First-principles data

MoCl5 adsorbed on bare monoclinic ZrO2(-111), coverage 0.75 per nm², intact | RPBE-D3//r2SCAN+rVV10 (remark: not checked against measurements; at best metastable, as a reacted form is lower in r2SCAN+rVV10) | adsorption energy (negative if bound): -2.92 eV
free-standing (101)-oriented film of polar orthorhombic HfO2 (Pmn21, 6 cation layers thick), indexed on a 3.4 × 5.1 × 3.8 Å cell, with 1 × (OH⁻ added on the positive face and H⁺ added on the negative face) per 26 Å² cell, faces named by its polarization as cut | r2SCAN+rVV10 (remark: not checked against measurements; the film left that phase as it relaxed, and what it became depends on the search) | mean bond length of O bound to 2 cations (at the polarization's positive face): 1.99 Å | mean Bader charge of O bound to 2 cations (at the polarization's positive face): -1.28 e | mean bond length of O bound to 4 cations (at the polarization's positive face): 2.20 Å | mean Bader charge of O bound to 4 cations (at the polarization's positive face): -1.36 e | mean bond length of OH bound to 2 cations (at the polarization's positive face): 2.22 Å | mean Bader charge of OH bound to 2 cations (at the polarization's positive face): -0.70 e
H-covered Si(001)-2×1, band of the twist of SiH2 bonded to two Si (one mode per cell) at the reacting site before the step H* + H* → H2(g) (with one atom from each of two neighbouring top atoms that aren't dimerised (SiH-H and GeH-H); each site atom also has an outer H), 2.4 nm² cell | r2SCAN+rVV10 (remark: not checked against measurements; this method's intensities are noisy on Si and Ge, and weak ones by twofold or more) | infrared intensity (per cell, field normal to the surface): 0.4 km/mol
gaseous GaMe2(SiMe3), name: dimethyl(trimethylsilyl)gallium | binary-encounter-Bethe (BEB) theory on Hartree-Fock orbitals with an ωB97M-V threshold (remark: not checked against measurements) | electron-impact ionization rate coefficient (Maxwellian electrons, kT = 2 eV): 6.6e-16 m³/s | electron-impact ionization rate coefficient (Maxwellian electrons, kT = 3 eV): 4.7e-15 m³/s | electron-impact ionization rate coefficient (Maxwellian electrons, kT = 5 eV): 2.9e-14 m³/s | electron-impact ionization rate coefficient (Maxwellian electrons, kT = 10 eV): 1.5e-13 m³/s
reaction Al(C2H5)2(Cp)* → Al(C2H5)2* + (Cp)* on Al-terminated θ-CuAl2(001) | harmonic transition-state theory on r2SCAN+rVV10//rev-vdW-DF2 (remark: the same calculation in rev-vdW-DF2 missed its lab check on barriers) | log10 of the forward rate constant in s⁻¹ (200 °C): 10.1 | log10 of the forward rate constant in s⁻¹ (300 °C): 10.7 | log10 of the forward rate constant in s⁻¹ (400 °C): 11.1 | log10 of the backward rate constant in s⁻¹ (300 °C, per site at unit coverages): 6.7 | log10 of the reaction probability per collision from the gas (300 °C): 0.0
α-cristobalite SiO2(101) surface with 4.9 single silanol groups per nm², O atom (in C9H21HfO3; bonded to C and Hf; accepting an H bond from O; one of 3 alike) of the adsorbed product of the step O-H* + Hf(OiPr)4 → O-Hf(OiPr)3* + iPrOH, surface coverage 0.61 nm⁻² | r2SCAN on r2SCAN+rVV10 geometries (remark: the product may have lower forms) | Bader charge of O (ground state): -1.22 e | Bader charge of O (with the core hole, counting its charge): -0.71 e | adsorbate's gain of Bader electrons with the core hole (which overstates the charge transfer): 0.15 | range of the initial-state O 1s shifts over the like atoms (highest less lowest): 0.10 eV
polar orthorhombic (Pca21) Hf0.5Zr0.5O2 with Sc on 6.25% of the cation sites and compensating vacancies on 1.56% of the O sites, Hf15Zr15Sc2O63 SQS (one configuration), (001) film, in-plane strain 0% biaxial, single domain, long axis labelled 1, polarization axis labelled 3 with its sense taken from the fluorite parent | r²SCAN (remark: not checked against measurements) | elastic constant C44: 85 GPa | elastic constant C55: 81 GPa | elastic constant C66: 117 GPa
rutile SnO2, aluminum substitutional on tin paired with a vacancy on the oxygen sublattice (Al_Sn–V_O), charge +2, spin 1/2, about Cs symmetry, nucleus: Al with 5 O at 1.79 to 2.03 Å, part of the defect, 2.03 Å from the atom with the most spin | HSE (remark: the isotropic part lacks core polarization) | isotropic ²⁷Al hyperfine coupling a: -16.3 MHz | axial ²⁷Al hyperfine coupling b (A∥ = a + 2b): 0.99 MHz
bare Ru(0001) surface, surface Ru atom (bonded to 9 Ru, and to Cl of the adsorbate; level with the adsorbate-free surface's top heavy atom) beside intact adsorbed SiMe3Cl, surface coverage 0.99 nm⁻² | PBEsol ΔSCF on r2SCAN+rVV10 geometries (remark: its lab check passed, but had no case like this; at best metastable, as a reacted form is lower) | core-level Ru 3d5/2 binding energy (from the Fermi level, calibrated to one measured line): 279.76 eV | core-level Ru 3d5/2 binding-energy shift (relative to the substrate's own line): -0.23 eV
the gas-phase dissociative ionization e⁻ + In(C5Me5)Me2 → InMe2 + C5Me5⁺ + 2 e⁻ | PBE0-D3(BJ)//ωB97X-D3(BJ) (remark: not checked against measurements) | thermochemical threshold energy at 0 K: 8.88 eV
gaseous Co(SiH3)(CO), name: carbonyl(silyl)cobalt | binary-encounter-Bethe (BEB) theory on Hartree-Fock orbitals with an ωB97M-V threshold (remark: not checked against measurements; its ionization threshold is unsure; Hartree-Fock's electronic state may differ from DFT's) | electron-impact ionization rate coefficient (Maxwellian electrons, kT = 2 eV): 5.4e-16 m³/s | electron-impact ionization rate coefficient (Maxwellian electrons, kT = 3 eV): 3.5e-15 m³/s | electron-impact ionization rate coefficient (Maxwellian electrons, kT = 5 eV): 1.8e-14 m³/s | electron-impact ionization rate coefficient (Maxwellian electrons, kT = 10 eV): 8.3e-14 m³/s
glassy HfSiO4, reaction Hf-O + H2O → Hf-OH + H-O of one molecule with one Hf-O bond, for one 2.24 Å Hf–O linkage taken as typical, its attacked Hf having 6 bonds to O and its outgoing O having 1 to Si and 2 to Hf, at 104° and 127° to the linkage | r2SCAN+rVV10 (remark: this method missed its lab check on reaction energies; a learned potential made the glass; other bonds change too; the search is unsure in glasses with a metal; the attacked bond doesn't fully break) | free energy of reaction (each gas at 1 bar, 25 °C): 0.27 eV | free energy of reaction (each gas at 1 bar, 400 °C): 0.91 eV | free energy of reaction (each gas at 1 bar, 900 °C): 1.71 eV
the aqueous cleavage of the Ti-O bond of Ti(OH)3-OSi(OH)3 (a cluster model of a silicate of Ti) by HF with H3O⁺, 3 further explicit waters, etchant at 1 mol/L, its parts already together, a path on which the metal first binds the new group | ωB97M-V/SMD//B3LYP-D4 (remark: this method missed its lab check; the metal has fewer neighbors than in many solids, so may react far more easily than its film; the metal may hold too few waters; ωB97M-V's barriers on metals are below measured ones; forms with a further bridge, which can be much lower, were left out) | gas-phase electronic part of the Gibbs energy barrier at 25 °C: -16.4 kJ/mol | continuum solvation part of the Gibbs energy barrier at 25 °C: 51.1 kJ/mol | zero-point part of the Gibbs energy barrier at 25 °C: -4.0 kJ/mol | thermal enthalpy part of the Gibbs energy barrier at 25 °C: -1.4 kJ/mol | entropic (-TΔS) part of the Gibbs energy barrier at 25 °C: 3.2 kJ/mol
a-In–Ga–Zn–O with cation ratio In:Ga:Zn = 1:1:2, O atom (bonded to 1 Ga and 2 Zn; to 1 In, 1 Ga and 2 Zn without the defect; 3.17 Å from the defect) at interstitial H (charge +1; as a hydroxyl; nearest metals Zn at 2.3 Å, In at 2.6 Å, In at 2.8 Å, Ga at 2.8 Å and Zn at 3.3 Å) | LAK on r2SCAN geometries (remark: such values missed their lab check; a learned potential made the glass) | quadrupole coupling C_Q of ¹⁷O: 2.30 MHz
reaction RuF2(CO)4(g) → RuF2(CO)3(g) + CO(g) | PBE0-D3(BJ)//ωB97X-D3(BJ) (remark: not checked against measurements) | bond dissociation energy at 0 K: 1.00 eV
LaPtIn (space group P-62m, No. 189), DFT-r2SCAN optimised crystal structure | HSE | product ρλ of resistivity and mean free path (constant mean free path, along a): 25.3 ×10⁻¹⁶ Ω m² | product ρλ of resistivity and mean free path (constant mean free path, along c): 11.9 ×10⁻¹⁶ Ω m² | product ρλ of resistivity and mean free path (constant mean free path, from the conductivity's mean over directions): 18.4 ×10⁻¹⁶ Ω m²